Computed values

## Cl₆PtS₂ (P1̄), pressure: 4 GPa
HSE06+D3(BJ) results
frequency of the lowest Γ-point optical mode (negative values denote imaginary frequencies): 73.44 cm⁻¹

## In₅N₃P₂ (R3̄m)
r²SCAN results
formation energy from the elements: 0.2 eV per atom

## HfRh₂Zn (P4/mmm)
PET-MAD-S 1.6 (machine-learned potential) results
elastic constant C44: 89.70 GPa
polycrystalline Poisson's ratio ν (Hill average): 0.313
aggregate compressional wave velocity VP: 4.910 km s⁻¹
isotropic aggregate VS: 2.561 km s⁻¹
elastic Debye temperature θD: 345.8 K

## TiPtAl2 (P4/mmm)
rSCAN results
average DOS within approximately ±0.2 eV of the Fermi level: 0.473 states/eV per atom
Fermi velocity averaged over the Fermi surface: 5.067 10⁵ m/s

## AuCs₅O₂Se (P4/mmm)
optB88-vdW results
remark: without LO-TO splitting
top zone-centre optical mode: 553 cm⁻¹

## HfTaGe (Fmmm)
GGA-PBEsol results
formation energy from the elements: -0.5 eV per atom

## CuTiZr₂ (P4/mmm)
PET-OMat-S (machine-learned potential) results
bulk modulus: 102 GPa

## N₃Nb₂Ti₂ (C2/m)
GGA-PBEsol results
average volume per atom: 11 Å³ per atom